When Sr2Au5Al5 (Pmmm) is calculated with DFT (r2SCAN), the a-axis length is 4.343 Å, the b is 5.561 Å and the unit-cell edge length c is 9.957 Å.

We ran rVV10 on a sheet of ScBi2SbSe6 (Cm) (2 layers) and found that its calculated direct gap Eg,dir is 0.729 eV.

When Zn5S3Se2 (Imm2, orthorhombic) is calculated with DFT (r2SCAN), the a-axis length is 3.889 Å, the b is 19.44 Å, the unit-cell edge length c is 5.492 Å, the mass density is 4.647 g/cm3, the mean nearest-neighbour distance is 2.356 Å and the shortest interatomic distance is 2.335 Å.

We ran PET-OMat-S (machine-learned potential) on neutral Si_i in NaY3SiS7 (P63, hexagonal) (24-atom cell, chemical potentials of the pure elements) and found that its energy of formation is 3.35 eV.

We ran mBEEF on Cd_Al in BaAlBO3F2 (P-62c, hexagonal) (1 of 6 replaced) and found that its total spin magnetic moment of the cell is 1 μ_B and its largest on-site spin moment is 0.188 μ_B.

We ran AM05 on Co5Ni2 (C2/m) and found that its net spin moment is 1.35 Bohr magnetons per atom.

We ran hybrid DFT (HSE06) on the (110) surface plane of cubic Rb3Bi (9.5 Å thick) and found that its γ_surf is 0.23 J/m².

When the (110) surface plane of Sr2OTe (Cmcm, orthorhombic) (16.2 Å thick) is calculated with HISS+SOC, the calculated direct gap Eg,dir is 2.559 eV.

When Ba3Ti2MnO9 (P-3m1, trigonal) is calculated with EV93, the largest on-site spin moment is 2.716 μ_B.

When neutral V_Pb (site 3 of 3) in Pb3Sn2Se4Te (Cm, monoclinic) (30-atom cell, chemical potentials of the pure elements) is calculated with DFT-PBEsol (remark: doubtful), the energy of formation is 1.18 eV.

When Br_Cl in Ba2AuO2Cl (R-3m, rhombohedral) (1 of 7 replaced) is calculated with DFT-PBEsol, the substitutional energy is 0.35 eV.

When the (100) surface of Sc2Ti2Ge2N (I4/mmm) (8.0 Å film) is calculated with DFT (r2SCAN), the mean nearest-neighbour distance is 2.287 Å, the slab thickness between the outermost nuclei is 6.203 Å and the shortest interatomic distance is 1.988 Å.

When Pt2Al3 (P-3m1, trigonal) is calculated with hybrid DFT (HSE06), the electronic DOS in a window of about ±0.4 eV centered on the Fermi energy is 0.163 states/eV per atom.

We ran hybrid DFT (HSE06) on N_O (site 2 of 3) in BaWO4 (barium tungstate) (P21/m, monoclinic) (1 of 16 replaced) and found that its calculated width of the largest electronic gap close to EF is 1.912 eV, its calculated E_LUMO − E_HOMO is 1.642 eV, its total spin magnetic moment of the cell is 1 μ_B and its largest on-site spin moment is 0.522 μ_B.

When the (100) surface of UPS (P4/nmm) (11.1 Å film) is calculated with LDA+SOC (remark: doubtful), the work function Φ is 4.01 eV.

When Y5GaAl4 (P4/mmm, tetragonal) is calculated with DFT (LDA), the electronic DOS in a window of about ±0.2 eV centered on the Fermi energy is 0.393 states/eV per atom.